Computed values

r²SCAN run on ZnRu16V6Ta2Ge7 in Fm-3m finished: G = 127 GPa, E = 326 GPa
r2SCAN+rVV10 run on Al2GeSiTe6 in R3 finished: computed Eg^dir = 1.60 eV
r²SCAN run on Fe3Mn4Mo(01-12) surface in R-3m finished: γ_surf = 1.98 J m-2
r2SCAN+rVV10 run on Cu2AsF in Cmcm finished: cell volume per atom = 13.5 Å3/atom
PBEsol+DMFT at 600 K with a fixed double counting run on FeRh3Bi12 in R-3, double counting: fixed, kelvin: 600 finished: magnetic-ion contribution to the states at the poorer edge of the DMFT gap (0 if there is no gap or a wide band sets it) = 0.00 %
r²SCAN run on CuHf2Si3 in Amm2 finished: formation enthalpy = -0.60 eV atom⁻¹
HSE06 with spin-orbit coupling run on ordered Na0.5Li1.5Bi in P-3m1 finished: decrease in the HSE06 bandgap on including SOC = 0.00 eV, band gap calculated using HSE06 without spin–orbit coupling = 0.00 eV
r2SCAN+rVV10 run on VMnSe3F in C2/m finished: formation enthalpy = -1.32 eV atom⁻¹
r²SCAN run on ZrRuTe in F-43m finished: cell volume per atom = 20.9 Å3/atom
r²SCAN run on SnMnO4 in I41md finished: cell volume per atom = 10.7 Å3/atom
SCAN run on rhombohedral B4C finished: formation enthalpy = -0.05 eV atom⁻¹ [experiment: formation enthalpy = -72 kJ/mol (rhombohedral, 298 K)]
r2SCAN+U run on SrCuCrF6 in P-31c (remark: the magnetic order is undecided) finished: maximum local moment m_max = 2.43 Bohr magnetons, magnetization = 0.27 T, min(E_non-FM) − EFM = 0.0 meV per magnetic atom
r2SCAN+U+rVV10 run on TiF4 in I4/mmm finished: magnetic moment = 0.00 μB per atom
r²SCAN run on AlMoYC in P2/c finished: cell volume per atom = 16.4 Å3/atom
r2SCAN+D4 run on Sb4As2Te3(0001) surface in R-3m finished: valence band maximum below the vacuum level = 4.44 eV
PBEsol+DMFT at 600 K with a fixed double counting, paramagnetic run on CoPt2 in Immm, double counting: fixed, bands: pbesol, kelvin: 600 finished: DMFT bandgap Eg in the PM phase = 0.0 eV, DMFT mass enhancement 1/Z = 2.50, DMFT-calculated electronic heat capacity coefficient per f.u. = 44.3 mJ/(mol K²), max. long-lived local moment mz (DMFT, PM phase) = 1.40 Bohr magnetons, largest instantaneous local magnetic moment along one axis from DMFT = 1.85 Bohr magnetons